{"formula": "transition-state structure for H diffusing into the Mo(111) slab", "case": "the most weakly bound atom of an adsorbed layer of 15.5 H atoms/nm² (8 per cell), with the others left on the surface, between its most stable site on the surface and that up to 2.15 Å deep", "xc": "rev-vdW-DF2", "h_H above the clean-surface top atomic plane [Å]": -0.95, "H–Mo nearest-neighbour distance [Å]": 1.79, "distance from H to its nearest H neighbor in the adlayer [Å]": 2.37, "AIM atomic charge q_H [e]": -0.47}
{"formula": "subsurface interstitial H under the ferromagnetic Ni(111) surface", "case": "the most weakly bound atom of an adsorbed layer of 14.7 H atoms/nm² (7 per cell), with the others left on the surface, most stable site 2.15 to 4.3 Å deep", "xc": "rev-vdW-DF2", "h_H above the clean-surface top atomic plane [Å]": -2.98, "H–Ni nearest-neighbour distance [Å]": 1.78, "distance from H to its nearest H neighbor in the adlayer [Å]": 4.19, "AIM atomic charge q_H [e]": -0.17, "change in the slab's total magnetization [μB]": -3.6}